Computed values

reconstructed clean C54-TiSi2(001) after adsorption of 7.7 I per nm² (1.57 nm² cell) was studied in r²SCAN+rVV10 (remark: a rebuilt layer, which a real surface needn't reach; from a provisional projection), where its I-Ti ICOHP (avg.), added I attached to 1 Ti equals -2.95 eV and its average I–Ti ICOBI of added I atoms coordinated to 1 Ti equals 0.73.